Task: estimate the r2SCAN result for CaAsP2 in P-1 (at 600 K).
Answer: frequency below which heat is carried (50%) 56 cm-1 and frequency below which heat is carried (90%) 137 cm-1

Task: estimate the r2SCAN+U result for spinel Fe2MgO4 (T/K = 300).
Answer: frequency below which heat is carried (50%) 64 cm-1 and frequency below which heat is carried (90%) 166 cm-1